Simulation summary

a calculation of effective masses (r²SCAN on HSE06's structure, without spin-orbit coupling) gives Li2GaGeO3N (Ama2, No. 40) a holes' distance to the next band at their edge of 0.57 eV.

a calculation of effective masses (r²SCAN on HSE06's structure, without spin-orbit coupling) predicts that TaSbO5 (Cc, No. 9) has a holes' distance to the next band at their edge of 0.41 eV.

a calculation of effective masses (r²SCAN on HSE06's structure, without spin-orbit coupling) gives monoclinic In2Ge2O7 a holes' distance to the next band at their edge of 0.39 eV.

r²SCAN+rVV10 gives AlSi4C4N (R3m, No. 160) a holes' distance to the next band at their edge of 0.00 eV, a holes' least distance to the next band, among the states near their edge of 0.00 eV and a distance from the holes' edge to the other spin's of 0.00 eV.